DFT results

Task: estimate the r2SCANh result for rhombohedral RbK2SbBr6 (R3, #146).
Answer: calculated widest gap near the Fermi level 4.013 eV and calculated gap between filled and empty levels 4.013 eV

Task: estimate the PBEsol result for the (110) surface plane of orthorhombic Sc2HfPd3Ge3 (scandium hafnium palladium germanide) (Amm2, #38) (thickness t = 7.3 Å).
Answer: work function 4.07 eV

Q: What does HSE06 give for a Hf_Sn center in NaCl-type SnSe (x_Hf = 3.7%)?
A: The largest spin moment on one atom is 0.000 μB.

Q: What does MACE-MPA-0 (machine-learned potential) give for HgZn2Se2Te (P3m1)?
A: The formation energy is -0.47 eV per atom.

Task: estimate the BEEF-vdW result for YAuGe (Cmcm).
Answer: density of states within about 0.4 eV of the Fermi level 0.446 states/eV per atom

Task: estimate the HSE06 result for the (10-10) surface of EuHgPb (P63mc) (4.3 Å film) (remark: doubtful).
Answer: density of states within about 0.2 eV of the Fermi level 0.468 states/eV per atom

Task: estimate the TM result for the (001) orthorhombic Mg-La-Al compound MgLa3Al surface (Cmcm, #63) (thickness t = 10.9 Å).
Answer: work function 3.26 eV

Q: What does r2SCAN give for Au3Cu3Ga (P63/m)?
A: The volume is 14.7 Å³ per atom.

Task: estimate the LAK result for orthorhombic PtSi2 (platinum silicide) (Pnnm, #58) (remark: doubtful: the k-mesh, or the interpolation on it, may be too coarse).
Answer: density of states within about 0.4 eV of the Fermi level 0.294 states/eV per atom

Task: estimate the HSE06 result for In substituting for Zr in ZrSiC2 (P3m1) (1 in 9) (remark: doubtful: it includes the strain energy of another functional's geometry).
Answer: substitution energy 3.49 eV

Q: What does optB88-vdW give for a Mg_Zn center in hexagonal Ba-Zn-Pb compound BaZnPb (P63/mmc, #194) (substitution level 1/8) (remark: doubtful: it includes the strain energy of another functional's geometry)?
A: The substitution energy is 0.05 eV.

Q: What does MACE-MPA-0 (machine-learned potential) give for the (100) tetragonal Pb3Sn2SSe4 surface (I4/mmm, #139) (thickness t = 8.5 Å)?
A: The surface energy is 0.17 J/m².

Task: estimate the rev-vdW-DF2 result for monoclinic Te3P4 (C2/m, #12).
Answer: volume 22.5 Å³ per atom

Task: estimate the r2SCAN result for a K dopant on a Ti site in antiferrodistortive SrTiO3 (1-in-8 replacement).
Answer: net spin moment of the cell 3 μB and largest spin moment on one atom 0.395 μB

Q: What does v2-sregTM give for the (110) monoclinic Ba-In-Bi compound BaIn3Bi2 surface (C2/m, #12) (thickness t = 10.6 Å)?
A: The work function is 3.52 eV.

Task: estimate the r2SCAN+rVV10 result for a Cl_O center (site 2 of 2) in trirutile-type MgBi2O6 (substitution level 1/24).
Answer: calculated gap between filled and empty levels 0.000 eV